DFT results

Compound	Symmetry	Case	Method	Remark	Spacing of the Ti-Ti neighbours stretched most by the load at 12% strain in tension [Å]	Spacing of the Ti-Ti neighbours stretched most by the load at 15% strain in tension [Å]	Spacing of the Ti-Ti neighbours stretched most by the load at 18% strain in tension [Å]	Spacing of the Ti-Ti neighbours stretched most by the load at 21% strain in tension [Å]	Spacing of the Ti-Ti neighbours stretched most by the load at 24% strain in tension [Å]	Spacing of the Ti-Ti neighbours stretched most by the load at 27% strain in tension [Å]
TiAl (titanium aluminide)	P4/mmm	L1_0 phase strained along the normal of (110) with the in-plane dimensions held fixed	r2SCAN meta-GGA	past the first instability in r2SCAN	3.148	3.233	3.317	3.401	3.486	3.570